DFT results

- monocation [Au(NO₃)₂(H₂O)₂]⁺ in water solution, square planar, singlet, ligand bound by 2 O; ligand, in any protonation state: nitrate: ωB97M-V/SMD//B3LYP-D4 with no outer waters WBI between Au and the ligand's donor O 0.48, WBI(Au–OH₂) 0.34